First-principles data

compound & system & functional & remark & result \\
\hline
HBr(ads) → Br(ads) + H(ads) on Al$_3$Ta(110) (Al termination) with 7.2 Br nm⁻² preadsorbed & lateral cell area: 1.4 nm² & harmonic transition-state theory on rev-vdW-DF2 & this method missed its lab check on clean surfaces' barriers; the layer has a lower arrangement that the search missed; the surface itself rearranges; may include a further rebuilding of the surface; any barrier to entering the layer is left out; the saddle is mainly another motion than the bond's breaking & log10 of the reaction probability per collision from the gas (300 °C, if the layer doesn't block it) -3.2 \\
zinc-blende ZnS(110) slab bearing two intact H$_2$S, one SH and one H for every three surface Zn atoms & band of the Si-S stretch of SH bonded to Si and Zn (one mode per cell) at the reacting site after the step S-H* + SiMe3(NMe2) → S-SiMe3* + HNMe2, A$_{cell}$ = 1.2 nm² & DFT (PBEsol) & the product may have lower forms & mean length of the stretching bonds 2.216 Å \\
amorphous SiO2 with 4.1 OH per nm² & band of the O-H stretch of hydrogen-bonded OH bonded to Si (one mode per cell) at the reacting site before the step O-H* + O-Hf(OMe)3* → (O)2Hf(OMe)2* + MeOH (earlier: Hf(OMe)4 monomer binds at O-H and loses OMe as MeOH), 1.5 nm² cell & r2SCAN+rVV10 & such values missed their lab check in r2SCAN+rVV10; one small patch, and a learned potential made the glass; rough for a hydrogen-bonded group & anharmonic wavenumber (Morse estimate) 3030 cm-1 \\
AlCl3* → AlCl2* + Cl* on Al/Ni-terminated NiAl(110) with 1.2 iPr-dad per nm² & 1.64 nm² cell, iPr-dad: 1,4-diisopropyl-1,4-diazabutadiene & r2SCAN+rVV10//rev-vdW-DF2 & the same calculation in rev-vdW-DF2 missed its lab check on clean surfaces' barriers; the clean surface's cell may differ in width & energy of the transition state less that on the clean surface, both relative to the gas -0.36 eV \\
elementary step CH$_3$CH(CH$_3$)OH* → CH$_3$CH(CH$_2$)OH* + H* on CH$_2$CHCHCH$_2$-covered Mo(110) with 1.8 preadsorbed CH$_2$CHCHCH$_2$ per nm² & lateral cell area: 1.12 nm² & optB88-vdW//rev-vdW-DF2 & the same calculation in rev-vdW-DF2 missed its lab check on clean surfaces' barriers; the layer has a lower arrangement that the search missed & activation barrier from the adsorbed reactant 0.69 eV; energy of the transition state less that on the clean surface, both relative to the gas 0.12 eV \\
breaking of the Si-N bond by HF$_2$⁻(aq) in SiN_x modeled as the cluster SiF$_3$-NHSiH$_3$ & 2 extra explicit H2O, [etchant] = 1 M, associative pathway & PBE0-D3(BJ)/SMD//B3LYP-D4 & this method missed its lab check; the change with temperature is unreliable; a deeper minimum may come first, from which it would be higher; ωB97M-V's Si-N barriers are far below those from measured etch rates & log10 of the Eyring rate per bond in s⁻¹ (80 °C, 1 mol/L of etchant) 7.8 \\
gaseous Ti(O)H2 & name: dihydridooxotitanium & binary-encounter-Bethe (BEB) theory on G0W0 levels//ωB97X-D3(BJ) & not checked against measurements & total electron-impact ionization cross section at 100 eV 6.36 Å²; total electron-impact ionization cross section at 200 eV 5.21 Å²; total electron-impact ionization cross section at 500 eV 3.17 Å²; total electron-impact ionization cross section at 1000 eV 1.95 Å² \\
palladium adatom on gold (111) & - & r2SCAN+rVV10 & this method missed its lab check on barriers & hopping diffusion barrier in the easiest direction 0.128 eV \\